DFT results

Formula; System; Method; Remark; Initial-state Ga 1s binding-energy shift (relative to its element's mean in the defect-free film) [eV]; Initial-state Ga 1s binding-energy shift (relative to the same atom without the defect) [eV]
amorphous ternary oxide containing indium and gallium in a mole ratio of 1 to 1; "Ga atom (bonded to 5 O; 3.74 Å from the defect) at an O vacancy with one H 3.2 Å away (charge -1; as H on metal; the missing O was bonded to 3 In and 1 Ga; the metals nearest to the vacant site are Ga at 1.7 Å, In at 1.8 Å, In at 2.5 Å, Ga at 3.6 Å and Ga at 3.7 Å)"; r2SCAN; "not checked against measurements; a learned potential made the glass; metals trap two of the electrons, and in HSE06 such forms are almost never as stable as charge +1; without the cell's charged background, about 0.2 eV higher per unit of positive charge; with the core hole its sign may differ"; -0.13; 0.14
amorphous Ga-Zn oxide (Ga:Zn = 5:1); "Ga atom (bonded to 5 O; 3.79 Å from the defect) at interstitial H (charge +1; as a hydroxyl; nearest metals Ga at 2.4 Å, Zn at 2.6 Å, Ga at 2.6 Å, Zn at 3.1 Å and Ga at 3.1 Å)"; r2SCAN; "not checked against measurements; a learned potential made the glass; includes a lasting rearrangement of the glass; without the cell's charged background, about 0.2 eV higher per unit of positive charge; with the core hole its sign may differ"; 0.05; 0.24
amorphous ternary oxide containing indium and gallium in a mole ratio of 1 to 2; "Ga atom (bonded to 4 O; 3.53 Å from the defect) at an O vacancy holding one H (charge +1; as H on metal; the missing O was bonded to 2 In and 1 Ga; nearest metals Ga at 1.9 Å, In at 2.7 Å, Ga at 3.0 Å, Ga at 3.2 Å and In at 3.2 Å)"; r2SCAN; "not checked against measurements; a learned potential made the glass; without the cell's charged background, about 0.2 eV higher per unit of positive charge; with the core hole its sign may differ"; -0.36; 0.09
amorphous ternary oxide containing indium and gallium in a mole ratio of 1 to 5; "Ga atom (bonded to 5 O; 3.85 Å from the defect) at interstitial H (charge -1; as a hydroxyl; nearest metals Ga at 2.6 Å, In at 2.7 Å, Ga at 2.8 Å, Ga at 3.1 Å and Ga at 3.2 Å)"; r2SCAN; "not checked against measurements; a learned potential made the glass; metals trap two of the electrons, and in HSE06 such forms are almost never as stable as charge +1; includes a lasting rearrangement of the glass; without the cell's charged background, about 0.2 eV higher per unit of positive charge; with the core hole its sign may differ"; -0.14; 0.05
amorphous Ga2O3 (a-Ga2O3); "Ga atom (bonded to 4 O; 3.92 Å from the defect) at interstitial H (charge -1; as H on metal; nearest metals Ga at 1.5 Å, Ga at 2.6 Å, Ga at 2.6 Å, Ga at 2.7 Å and Ga at 3.4 Å)"; r2SCAN; "not checked against measurements; a learned potential made the glass; usually not the lowest form at this charge; without the cell's charged background, about 0.2 eV higher per unit of positive charge; with the core hole its sign may differ"; -0.04; -0.12
amorphous ternary oxide containing indium and gallium in a mole ratio of 2 to 1; "Ga atom (bonded to 5 O; 3.38 Å from the defect) at interstitial H (charge -1; as a hydroxyl; nearest metals In at 2.1 Å, In at 2.4 Å, In at 2.4 Å, In at 2.7 Å and In at 2.8 Å)"; r2SCAN; "not checked against measurements; a learned potential made the glass; the structure isn't a minimum in HSE06; it may ionize in a larger cell; metals trap two of the electrons, and in HSE06 such forms are almost never as stable as charge +1; without the cell's charged background, about 0.2 eV higher per unit of positive charge; with the core hole its sign may differ"; 0.13; 0.09
amorphous mixed oxide of indium, gallium and zinc in the atomic proportions 1:3:2; "Ga atom (bonded to 4 O; 3.81 Å from the defect) at an O vacancy holding one H (charge -1; as H on metal; the missing O was bonded to 2 Ga and 1 Zn; nearest metals Ga at 1.6 Å, Zn at 1.7 Å, Ga at 1.9 Å, Ga at 2.9 Å and Zn at 3.4 Å)"; r2SCAN; "not checked against measurements; a learned potential made the glass; it may ionize in a larger cell; metals trap two of the electrons, and in HSE06 such forms are almost never as stable as charge +1; without the cell's charged background, about 0.2 eV higher per unit of positive charge; with the core hole its sign may differ"; -0.14; -0.10
amorphous ternary oxide containing gallium and zinc in a mole ratio of 1 to 1; "Ga atom (bonded to 4 O; 3.18 Å from the defect) at an O vacancy holding one H (charge -1; as H on metal; the missing O was bonded to 2 Ga and 1 Zn; nearest metals Ga at 1.4 Å, Ga at 2.0 Å, Zn at 2.0 Å, Ga at 3.3 Å and Ga at 3.5 Å)"; r2SCAN; "not checked against measurements; a learned potential made the glass; metals trap two of the electrons; includes a lasting rearrangement of the glass; without the cell's charged background, about 0.2 eV higher per unit of positive charge; with the core hole its sign may differ"; 0.10; 0.11
amorphous mixed oxide of indium, gallium and zinc in the atomic proportions 1:4:1; "Ga atom (bonded to 4 O; 3.40 Å from the defect) at an O vacancy with one H 2.6 Å away (charge -1; as H on metal; the missing O was bonded to 1 In and 2 Ga; the metals nearest to the vacant site are Ga at 1.4 Å, In at 1.9 Å, Ga at 2.1 Å, Zn at 3.1 Å and Ga at 3.4 Å)"; r2SCAN; "not checked against measurements; a learned potential made the glass; metals trap two of the electrons, and in HSE06 such forms are almost never as stable as charge +1; without the cell's charged background, about 0.2 eV higher per unit of positive charge; with the core hole its sign may differ"; -0.26; -0.11
amorphous In-Ga-Zn oxide (In:Ga:Zn = 2:3:1); "Ga atom (bonded to 4 O; 3.07 Å from the defect) at interstitial H (charge +1; as a hydroxyl; nearest metals Zn at 2.5 Å, In at 2.7 Å, Zn at 2.7 Å, In at 2.8 Å and Ga at 3.1 Å)"; r2SCAN; "not checked against measurements; a learned potential made the glass; includes a lasting rearrangement of the glass; without the cell's charged background, about 0.2 eV higher per unit of positive charge; with the core hole its sign may differ"; -0.11; 0.06
amorphous ternary oxide containing gallium and zinc in a mole ratio of 2 to 1; "Ga atom (bonded to 4 O; 2.44 Å from the defect) at an O vacancy holding two H (charge +2; as one H on metal and a hydroxyl; the missing O was bonded to 2 Ga and 1 Zn; nearest metals Ga at 1.8 Å, Ga at 1.9 Å, Zn at 3.2 Å, Ga at 3.4 Å and Ga at 3.5 Å)"; r2SCAN; "not checked against measurements; a learned potential made the glass; without the cell's charged background, about 0.2 eV higher per unit of positive charge; with the core hole its sign may differ"; 0.37; 0.48
amorphous mixed oxide of indium, gallium and zinc in the atomic proportions 1:1:2; "Ga atom (bonded to 4 O; 3.73 Å from the defect) at an O vacancy with one H 3.7 Å away (charge -1; as H on metal; the missing O was bonded to 2 Ga and 1 Zn; the metals nearest to the vacant site are Zn at 1.4 Å, In at 1.9 Å, Zn at 2.3 Å, Ga at 3.0 Å and Zn at 3.3 Å)"; r2SCAN; "not checked against measurements; a learned potential made the glass; metals trap two of the electrons, and in HSE06 such forms are almost never as stable as charge +1; without the cell's charged background, about 0.2 eV higher per unit of positive charge; with the core hole its sign may differ"; 0.11; -0.18